DFT results

Task: estimate the r²SCAN molecular dynamics result for the recoil ejection of Br from the surface of initially bare Cu(111), then modified (added Br: 1.5 per nm²) (kick along the outward normal to the Br atom, which has 3 Br-Cu bonds to the surface and is outermost, 0.66 nm² cell at 0 K) (remark: this method missed its lab check on differences between elements' cohesive energies; from the kinematics of one elastic head-on hit from behind, so not a sputtering threshold).
Answer: He ion energy required to give the threshold recoil in a head-on elastic collision 18.6 eV, Ne ion energy required to give the threshold recoil in a head-on elastic collision 5.24 eV, Ar ion energy required to give the threshold recoil in a head-on elastic collision 3.79 eV, Kr ion energy required to give the threshold recoil in a head-on elastic collision 3.37 eV, Xe ion energy required to give the threshold recoil in a head-on elastic collision 3.58 eV and minimum incident electron energy to transfer the threshold recoil energy 111 keV

Task: estimate the r²SCAN molecular dynamics result for the recoil ejection of H from the surface of α-cristobalite SiO2(101) with 4.9 single silanols per nm² (topmost H, bonded to 1 surface O atom, initial velocity along the outward normal, 1.63 nm² supercell, T = 0 K) (remark: not checked against measurements; from the kinematics of one elastic head-on hit from behind, so not a sputtering threshold).
Answer: He ion energy required to give the threshold recoil in a head-on elastic collision 11.3 eV, Ne ion energy required to give the threshold recoil in a head-on elastic collision 39.9 eV, Ar ion energy required to give the threshold recoil in a head-on elastic collision 75.3 eV, Kr ion energy required to give the threshold recoil in a head-on elastic collision 154 eV, Xe ion energy required to give the threshold recoil in a head-on elastic collision 239 eV and minimum incident electron energy to transfer the threshold recoil energy 3.32 keV